Calculated properties

At the vdW-DF3-opt2 level, Sn2SeS in Pmc21 shows a formation energy from the elements of -0.5 eV per atom. According to DFT-HSE06, La(HF2)3 in Pm-3 has a formation energy from the elements of -2.7 eV per atom.